Within r²SCAN+rVV10, the reaction Mo(CO)6 → Mo(CO)5* + CO* at a full inhibitor layer of hexanethiol (bound by HexSH → C6H13* + S* + ½ H2; 2.6 per nm²) on clean Mo(110) (supercell area of 1.54 nm²) (remark: other bonds change too; the inhibitors move aside, over an unknown barrier) is found to have a Bader charge of the reacting C atom at the transition state of -0.01 e.
Within r²SCAN+rVV10, the reaction C4H10N* → C4H9N + H* at a full inhibitor layer of butylamine (bound by BuNH2 → C4H10N* + ½ H2; 6.1 per nm²) on clean W(110) (supercell area of 1.48 nm²) is found to have a Bader charge of the reacting C atom at the transition state of 0.18 e, a Bader charge of the reacting N atom at the transition state of -1.26 e and a Bader charge of the reacting H atom at the transition state of -0.21 e.
Within r²SCAN+rVV10, the reaction [C8H17O3P]H* + RuO4 → [C8H17O3P]ORuO2(OH)* at a full inhibitor layer of octylphosphonic acid (bound by OctPO3H2 + NH2* → PC8H18O3* + NH3; 4.3 per nm²) on a-Si₃N₄ with 4.3 NH₂/nm² and 4.3 NH/nm² (supercell area of 1.16 nm²) (remark: one patch of a glass that a learned potential made; the slab has a lower form) is found to have a Bader charge of the reacting C atom at the transition state of -0.07 e and a Bader charge of the reacting H atom at the transition state of 0.40 e.
The reaction Ru(chd)(CO)3 → RuC9H8O3* (in which its C bonds to the surface's O; Ru(chd)(CO)3 = tricarbonyl(1,3-cyclohexadiene)ruthenium) on hydroxylated monoclinic ZrO₂(1̄11) facet bearing 4.5 bridging OH groups per square nanometer (supercell area of 1.33 nm²) was studied in r²SCAN+rVV10, where its Bader charge of the reacting C atom at the transition state equals 0.97 e.
The reaction Hf(NMe2)4 → C8H23HfN4* + H* (by C-H scission; Hf(NMe2)4 = tetrakis(dimethylamido)hafnium) at a full inhibitor layer of iodoethane (bound by EtI → C2H5* + I*; 2.7 per nm²) on clean Cu(111) (supercell area of 1.48 nm²) was studied in r²SCAN+rVV10 (remark: the inhibitors move aside, over an unknown barrier), where its Bader charge of the reacting C atom at the transition state equals 0.56 e and its Bader charge of the reacting H atom at the transition state equals -0.25 e.
Within r²SCAN+rVV10, the reaction Ru(tmm)(CO)3 → Ru(tmm)(CO)2* + CO* (Ru(tmm)(CO)3 = tricarbonyl(trimethylenemethane)ruthenium) at a full inhibitor layer of trimethoxy(propyl)silane (bound by Si(nPr)(OMe)3 → SiC6H15O3* + ½ H2; 1.9 per nm²) on clean Ru(0001) (supercell area of 1.57 nm²) (remark: the inhibitors move aside, over an unknown barrier) is found to have a Bader charge of the reacting C atom at the transition state of 0.75 e.
The reaction [CH2O3S]H* + RuO4 → [CH2O3S]ORuO2(OH)* at a full inhibitor layer of methanesulfonic acid (bound by MeSO3H + OH* → CH3SO3* + H2O; 3.4 per nm²), less one molecule per cell, on amorphous SiO₂ with 4.1×10¹⁴ OH/cm² (supercell area of 1.45 nm²) was studied in r²SCAN+rVV10 (remark: an unconfirmed saddle; one patch of a glass that a learned potential made; the slab has a lower form), where its Bader charge of the reacting C atom at the transition state equals -0.20 e and its Bader charge of the reacting H atom at the transition state equals 0.49 e.
The reaction BuPO3H2 → C4H10O3P* + H* (by C-H scission; BuPO3H2 = butylphosphonic acid) on bare Co(0001) (1.47 nm² cell) was studied in r²SCAN+rVV10, where its Bader charge of the reacting C atom at the transition state equals -0.92 e and its Bader charge of the reacting H atom at the transition state equals -0.12 e.
The etch step (*C)3SiH + HF(g) → (*C)2SiHF + *CH (HF breaking the Si-C back bond) on H-terminated 4H-SiC(0001) (one H per surface Si atom) (in-plane cell area of 0.98 nm²) was studied in r²SCAN+rVV10 (remark: on the hexagonally stacked one of this polytype's two terraces; charges from the smooth valence density), where its Bader charge of the reacting C atom at the transition state equals -2.59 e, its Bader charge of the reacting Si atom at the transition state equals 2.76 e, its Bader charge of the reacting F atom at the transition state equals -0.80 e and its Bader charge of the reacting H atom at the transition state equals 0.56 e.
The reaction Et2S → C4H9S* + H* (by C-H scission, on the surface's metal atoms; Et2S = diethyl sulfide) on bare TiN(100) (1.16 nm² cell) was studied in r²SCAN+rVV10, where its Bader charge of the reacting C atom at the transition state equals -0.30 e and its Bader charge of the reacting H atom at the transition state equals -0.20 e.